First-principles data

In-Zn-O in the amorphous phase (In:Zn at. ratio 2:1), O atom (bonded to 3 In and 1 Zn at 2.14 to 2.30 Å), defect-free, melt-quenched sample 3; r2SCAN (remark: such values missed their lab check; a learned potential made the glass); oxygen-17 quadrupolar coupling C_Q 3.90 MHz; electric field gradient asymmetry parameter 0.45
h-BN (#194), Si–O complex (Si_B–O_N), at the measured lattice, charge +1, spin 1/2, about Cs symmetry, nucleus: N with 2 B at 1.43 to 1.44 Å and 1 Si at 1.68 Å, 1.68 Å from the atom with the most spin, mean of 2 alike; DD-PBE0 on HSE06 geometries; ¹⁴N isotropic hyperfine coupling constant 18.3 MHz; nitrogen-14 anisotropic hyperfine parameter (A∥ − a)/2 3.79 MHz; CQ(¹⁴N) -1.31 MHz; Voronoi spin population of the atom 0.065 electrons